Al2Ga2BP5 (R3m) (R3m order with 29% unlike pairs) was studied in PET-OMAD-S (machine-learned potential), where its total energy minus that of the R3m configuration in which 43% of pairs are unlike equals 1.476 meV atom⁻¹.